Within Meep, on r²SCAN+rVV10, V3Mn4Al [Im-3m] is found to have a 193 nm extinction ratio as a wire-grid polarizer of 12.8 dB and a wire-grid polarizer transmittance at 193 nm of 27 %.

Within r2SCAN, ZrTi3N4 [Cmmm] is found to have a ΔH_f of -1.9 eV atom⁻¹.